Simulation summary

- pristine InP(110) after adsorption of 8.2 HBr/nm², surface area of 1.47 nm² per cell: r²SCAN+rVV10 (remark: a rebuilt layer, which a real surface needn't reach; this method missed its lab check on level shifts) E_VBM − E_vac for the upper half of the slab -6.05 eV, local LUMO energy in the slab's upper half (vacuum level as zero) -4.18 eV
- a rearranged form of amorphous Si3N4 with NH2 and NH, after replacing 3.4 NH2 per nm² by Cl, 1.16 nm² cell: HSE06//r²SCAN+rVV10 (remark: a rebuilt layer, which a real surface needn't reach; one patch of a glass that a learned potential made) E_VBM − E_vac for the upper half of the slab -6.99 eV, local LUMO energy in the slab's upper half (vacuum level as zero) -1.67 eV
- initially bare amorphous HfO2, after replacing 0.8 O per nm² by S, 1.20 nm² cell: HSE06//r²SCAN+rVV10 (remark: one patch of a glass that a learned potential made) E_VBM − E_vac for the upper half of the slab -7.42 eV, local LUMO energy in the slab's upper half (vacuum level as zero) -2.45 eV
- AlN(10-10), with one F on each top Al and one H on each top N, after adsorbing 4.3 HF per nm², 0.93 nm² cell: HSE06//r²SCAN+rVV10 (remark: a rebuilt layer, which a real surface needn't reach) E_VBM − E_vac for the upper half of the slab -7.54 eV, local LUMO energy in the slab's upper half (vacuum level as zero) -2.35 eV
- a rearranged form of fluorinated rutile TiO2(110), with terminal F and bridging F, after adsorbing 5.2 HF per nm², 1.15 nm² cell: HSE06//r²SCAN+rVV10 (remark: a rebuilt layer, which a real surface needn't reach; sensitive to the slab's thickness) E_VBM − E_vac for the upper half of the slab -9.80 eV, local LUMO energy in the slab's upper half (vacuum level as zero) -5.60 eV
- reorganized amorphous Al2O3 surface with OH termination after HF adsorption to a coverage of 5.4 nm⁻², surface area of 1.11 nm² per cell: r²SCAN+rVV10 (remark: a rebuilt layer, which a real surface needn't reach; one patch of a glass that a learned potential made) E_VBM − E_vac for the upper half of the slab -6.57 eV, local LUMO energy in the slab's upper half (vacuum level as zero) -1.97 eV